compound & case & theory & remark & mean cation Bader charge q$_{Bader}$ in cation plane 1 [e] & mean cation Bader charge q$_{Bader}$ in cation plane 2 [e] & mean cation Bader charge q$_{Bader}$ in cation plane 3 [e] & mean cation Bader charge q$_{Bader}$ in cation plane 4 [e] & mean cation Bader charge q$_{Bader}$ in cation plane 5 [e] & mean cation Bader charge q$_{Bader}$ in cation plane 6 [e] \\
\hline
metal-ferroelectric-metal stack of (111)-oriented Pca2_1 Hf$_{0.5}$Zr$_{0.5}$O$_{2}$ and Ir(111) electrodes at zero bias & 6 cation planes thick, ordered alloy, fcc Ir strained to fit the film, abrupt single-domain model, polarization counted from cubic fluorite, polarized from bottom to top, with one O vacancy just above cation plane 4 from the bottom (by its place in the cubic fluorite), on a site that is fourfold in the bulk, one per 45 Å², neutral cell, planes counted from the interface that the polarization points away from & r2SCAN+rVV10 & not checked against measurements & 2.60 & 2.67 & 2.67 & 2.50 & 2.62 & 2.53 \\